{"compound": "InGa2BAs4", "space_group": "R3m", "method": "DFT-PBEsol", "second-order elastic constant C33 [GPa]": 165.3, "second-order elastic constant C44 [GPa]": 36.68, "ν_VRH": 0.270, "theoretical Vickers hardness (Hv, empirical model) [GPa]": 5.907, "speed of sound (longitudinal, polycrystalline) [km/s]": 4.791, "shear sound speed (polycrystalline) [km/s]": 2.689}
{"compound": "As4BaCo6", "space_group": "I4/mmm, No. 139", "method": "DFT-r2SCAN", "second-order elastic constant C33 [GPa]": 161.1, "second-order elastic constant C44 [GPa]": 64.52, "ν_VRH": 0.271, "speed of sound (longitudinal, polycrystalline) [km/s]": 5.208, "shear sound speed (polycrystalline) [km/s]": 2.919, "Debye temperature from elastic wave velocities [K]": 387.5}
{"compound": "CrTa8", "space_group": "I4/mmm, No. 139", "method": "DFT-PBEsol", "second-order elastic constant C33 [GPa]": 311.1, "second-order elastic constant C44 [GPa]": 67.39, "ν_VRH": 0.353, "speed of sound (longitudinal, polycrystalline) [km/s]": 4.311, "shear sound speed (polycrystalline) [km/s]": 2.054, "Debye temperature from elastic wave velocities [K]": 267.7}
{"compound": "ordered Mg0.5Zn0.5Pd", "space_group": "P4/mmm, No. 123", "method": "DFT-r2SCAN", "second-order elastic constant C33 [GPa]": 151.1, "second-order elastic constant C44 [GPa]": 75.62, "ν_VRH": 0.319, "speed of sound (longitudinal, polycrystalline) [km/s]": 4.844, "shear sound speed (polycrystalline) [km/s]": 2.498, "Debye temperature from elastic wave velocities [K]": 340.4}
{"compound": "CoFe4Mn", "space_group": "P3m1, No. 156", "method": "DFT-r2SCAN", "second-order elastic constant C33 [GPa]": 633.2, "second-order elastic constant C44 [GPa]": 163.1, "ν_VRH": 0.256, "speed of sound (longitudinal, polycrystalline) [km/s]": 7.726, "shear sound speed (polycrystalline) [km/s]": 4.423, "Debye temperature from elastic wave velocities [K]": 680.0}
{"compound": "Hf6Ti2Zr", "space_group": "P6/mmm, No. 191", "method": "DFT-PBEsol", "second-order elastic constant C33 [GPa]": 234.5, "second-order elastic constant C44 [GPa]": 47.46, "ν_VRH": 0.281, "speed of sound (longitudinal, polycrystalline) [km/s]": 4.113, "shear sound speed (polycrystalline) [km/s]": 2.271, "Debye temperature from elastic wave velocities [K]": 275.1}
{"compound": "Cu2Pd3", "space_group": "P4/mmm, No. 123", "method": "DFT-PBEsol", "second-order elastic constant C33 [GPa]": 204.8, "second-order elastic constant C44 [GPa]": 99.26, "ν_VRH": 0.372, "speed of sound (longitudinal, polycrystalline) [km/s]": 4.833, "shear sound speed (polycrystalline) [km/s]": 2.181, "Debye temperature from elastic wave velocities [K]": 308.8}
{"compound": "Cd2LaMg4Y", "space_group": "P4/mmm, No. 123", "method": "DFT-PBEsol", "second-order elastic constant C33 [GPa]": 71.35, "second-order elastic constant C44 [GPa]": 35.95, "max. Γ phonon freq. (computed cell) [cm⁻¹]": 237.9, "mixing enthalpy with respect to P4/mmm LaYCd6 and P4/mmm LaYMg6 [meV atom⁻¹]": 13.81, "ν_VRH": 0.251, "speed of sound (longitudinal, polycrystalline) [km/s]": 4.147}
{"compound": "B4RuW", "space_group": "P-6m2, No. 187", "method": "DFT-PBEsol", "second-order elastic constant C33 [GPa]": 941.0, "second-order elastic constant C44 [GPa]": 239.5, "ν_VRH": 0.220, "speed of sound (longitudinal, polycrystalline) [km/s]": 7.815, "shear sound speed (polycrystalline) [km/s]": 4.685, "Debye temperature from elastic wave velocities [K]": 739.5}
{"compound": "CMo6N7Nb2", "space_group": "P3m1, No. 156", "method": "DFT-PBEsol", "second-order elastic constant C33 [GPa]": 813.8, "second-order elastic constant C44 [GPa]": 262.3, "ν_VRH": 0.226}
{"compound": "GeNbTi", "space_group": "P4/nmm, No. 129", "method": "DFT-PBEsol", "second-order elastic constant C33 [GPa]": 332.1, "second-order elastic constant C44 [GPa]": 76.74, "ν_VRH": 0.306, "speed of sound (longitudinal, polycrystalline) [km/s]": 6.051, "shear sound speed (polycrystalline) [km/s]": 3.200, "Debye temperature from elastic wave velocities [K]": 422.9}
{"compound": "Nb2Si2W", "space_group": "P4/mbm, No. 127", "method": "DFT-PBEsol", "second-order elastic constant C33 [GPa]": 310.5, "second-order elastic constant C44 [GPa]": 156.9, "ν_VRH": 0.258, "speed of sound (longitudinal, polycrystalline) [km/s]": 6.549, "shear sound speed (polycrystalline) [km/s]": 3.743, "Debye temperature from elastic wave velocities [K]": 501.3}
{"compound": "Ir2Mg2Si", "space_group": "P4/mbm, No. 127", "method": "DFT-PBEsol", "second-order elastic constant C33 [GPa]": 184.7, "second-order elastic constant C44 [GPa]": 45.80, "ν_VRH": 0.347}
{"compound": "Al2NiPd3Zr2", "space_group": "P3m1, No. 156", "method": "DFT-PBEsol", "second-order elastic constant C33 [GPa]": 260.0, "second-order elastic constant C44 [GPa]": 49.40, "ν_VRH": 0.344, "speed of sound (longitudinal, polycrystalline) [km/s]": 5.470, "shear sound speed (polycrystalline) [km/s]": 2.664, "Debye temperature from elastic wave velocities [K]": 352.5}
{"compound": "Ge2NiTi", "space_group": "P4/nmm, No. 129", "method": "DFT-PBEsol", "second-order elastic constant C33 [GPa]": 202.3, "second-order elastic constant C44 [GPa]": 92.94, "ν_VRH": 0.261, "speed of sound (longitudinal, polycrystalline) [km/s]": 5.686, "shear sound speed (polycrystalline) [km/s]": 3.232, "Debye temperature from elastic wave velocities [K]": 441.9}
{"compound": "Se3Sn2", "space_group": "R-3m, No. 166", "method": "rVV10", "second-order elastic constant C33 [GPa]": 46.72, "second-order elastic constant C44 [GPa]": 2.17, "ν_VRH": 0.418}
{"compound": "La4PSe3", "space_group": "I4/mmm, No. 139", "method": "DFT-PBEsol", "second-order elastic constant C33 [GPa]": 191.3, "second-order elastic constant C44 [GPa]": 22.70, "ν_VRH": 0.279, "speed of sound (longitudinal, polycrystalline) [km/s]": 4.582, "shear sound speed (polycrystalline) [km/s]": 2.537, "Debye temperature from elastic wave velocities [K]": 280.2}
{"compound": "ordered Ta1.75Nb0.25C", "space_group": "P3m1, No. 156", "method": "DFT-PBEsol", "second-order elastic constant C33 [GPa]": 506.6, "second-order elastic constant C44 [GPa]": 132.2, "ν_VRH": 0.272}
{"compound": "Y3AgZn2", "space_group": "P4/mmm", "method": "DFT-PBEsol", "second-order elastic constant C33 [GPa]": 100.4, "second-order elastic constant C44 [GPa]": 41.88, "ν_VRH": 0.291, "speed of sound (longitudinal, polycrystalline) [km/s]": 4.249, "shear sound speed (polycrystalline) [km/s]": 2.308, "Debye temperature from elastic wave velocities [K]": 273.1}
{"compound": "AuNi3Sn6", "space_group": "R-3m, No. 166", "method": "DFT-PBEsol", "second-order elastic constant C33 [GPa]": 165.7, "second-order elastic constant C44 [GPa]": 45.83, "ν_VRH": 0.319, "speed of sound (longitudinal, polycrystalline) [km/s]": 4.108, "shear sound speed (polycrystalline) [km/s]": 2.118, "Debye temperature from elastic wave velocities [K]": 262.1}
{"compound": "CaYNi2As2", "space_group": "P-3m1", "method": "DFT-PBEsol", "second-order elastic constant C33 [GPa]": 116.2, "second-order elastic constant C44 [GPa]": 45.33, "ν_VRH": 0.278}
{"compound": "BRh3Sn", "space_group": "P4/mbm, No. 127", "method": "DFT-PBEsol", "second-order elastic constant C33 [GPa]": 359.6, "second-order elastic constant C44 [GPa]": 63.93, "ν_VRH": 0.348, "speed of sound (longitudinal, polycrystalline) [km/s]": 5.546, "shear sound speed (polycrystalline) [km/s]": 2.676, "Debye temperature from elastic wave velocities [K]": 374.2}
{"compound": "Zr4AlAs", "space_group": "P4/mcc", "method": "DFT-PBEsol", "second-order elastic constant C33 [GPa]": 198.9, "second-order elastic constant C44 [GPa]": 101.7, "ν_VRH": 0.249, "speed of sound (longitudinal, polycrystalline) [km/s]": 5.748, "shear sound speed (polycrystalline) [km/s]": 3.321, "Debye temperature from elastic wave velocities [K]": 406.4}
{"compound": "H4NiRb2", "space_group": "I4/mmm, No. 139", "method": "DFT-PBEsol", "second-order elastic constant C33 [GPa]": 31.91, "second-order elastic constant C44 [GPa]": 6.98, "ν_VRH": 0.297, "speed of sound (longitudinal, polycrystalline) [km/s]": 2.925, "shear sound speed (polycrystalline) [km/s]": 1.573, "Debye temperature from elastic wave velocities [K]": 195.1}
{"compound": "CaSbSc", "space_group": "I4/mmm, No. 139", "method": "DFT-PBEsol", "second-order elastic constant C33 [GPa]": 103.6, "second-order elastic constant C44 [GPa]": 28.07, "ν_VRH": 0.259, "speed of sound (longitudinal, polycrystalline) [km/s]": 4.653, "shear sound speed (polycrystalline) [km/s]": 2.655, "Debye temperature from elastic wave velocities [K]": 293.9}
{"compound": "Ag4BaZn", "space_group": "P-6m2, No. 187", "method": "DFT-r2SCAN", "second-order elastic constant C33 [GPa]": 103.9, "second-order elastic constant C44 [GPa]": 20.29, "ν_VRH": 0.343, "speed of sound (longitudinal, polycrystalline) [km/s]": 3.412, "shear sound speed (polycrystalline) [km/s]": 1.666, "Debye temperature from elastic wave velocities [K]": 198.3}
{"compound": "Cu2La3Zn", "space_group": "P4/mmm, No. 123", "method": "DFT-PBEsol", "second-order elastic constant C33 [GPa]": 71.08, "second-order elastic constant C44 [GPa]": 26.74, "ν_VRH": 0.341, "speed of sound (longitudinal, polycrystalline) [km/s]": 3.450, "shear sound speed (polycrystalline) [km/s]": 1.695, "Debye temperature from elastic wave velocities [K]": 197.0}
{"compound": "Ru3Si2Zn", "space_group": "P4/mmm, No. 123", "method": "DFT-PBEsol", "second-order elastic constant C33 [GPa]": 361.5, "second-order elastic constant C44 [GPa]": 97.63, "ν_VRH": 0.304, "speed of sound (longitudinal, polycrystalline) [km/s]": 6.444, "shear sound speed (polycrystalline) [km/s]": 3.421, "Debye temperature from elastic wave velocities [K]": 488.8}
{"compound": "La2PAs", "space_group": "P4/mmm", "method": "DFT-PBEsol", "second-order elastic constant C33 [GPa]": 175.6, "second-order elastic constant C44 [GPa]": 30.50, "ν_VRH": 0.252, "speed of sound (longitudinal, polycrystalline) [km/s]": 4.816, "shear sound speed (polycrystalline) [km/s]": 2.773, "Debye temperature from elastic wave velocities [K]": 303.3}
{"compound": "Ru5W", "space_group": "P-62m, No. 189", "method": "DFT-PBEsol", "second-order elastic constant C33 [GPa]": 692.3, "second-order elastic constant C44 [GPa]": 199.6, "ν_VRH": 0.251, "speed of sound (longitudinal, polycrystalline) [km/s]": 6.658, "shear sound speed (polycrystalline) [km/s]": 3.840, "Debye temperature from elastic wave velocities [K]": 530.5}
{"compound": "Ba2I2MgS2", "space_group": "I4/mmm, No. 139", "method": "N12", "second-order elastic constant C33 [GPa]": 42.07, "second-order elastic constant C44 [GPa]": 15.01, "ν_VRH": 0.248, "speed of sound (longitudinal, polycrystalline) [km/s]": 3.500, "shear sound speed (polycrystalline) [km/s]": 2.026, "Debye temperature from elastic wave velocities [K]": 212.9}
{"compound": "InSc3Zn2", "space_group": "P4/mmm, No. 123", "method": "DFT-PBEsol", "second-order elastic constant C33 [GPa]": 105.6, "second-order elastic constant C44 [GPa]": 71.93, "ν_VRH": 0.264, "speed of sound (longitudinal, polycrystalline) [km/s]": 5.073, "shear sound speed (polycrystalline) [km/s]": 2.875, "Debye temperature from elastic wave velocities [K]": 355.6}